DFT-HSE06 run on baddeleyite-type HfO₂, pair made of substitutional Nb on the Hf site and interstitial H, charge +1, spin 1/2, about C1 symmetry, nucleus: Hf with 7 O at 2.04 to 2.24 Å, 3.38 Å from the atom with the most spin (remark: hardly checked against measurements for such a metal; the isotropic part lacks core polarization) finished: Hf-177 isotropic HFCC = 18.4 MHz, dipolar ¹⁷⁷Hf hyperfine coupling constant T (A∥ = a_iso + 2T) = -0.46 MHz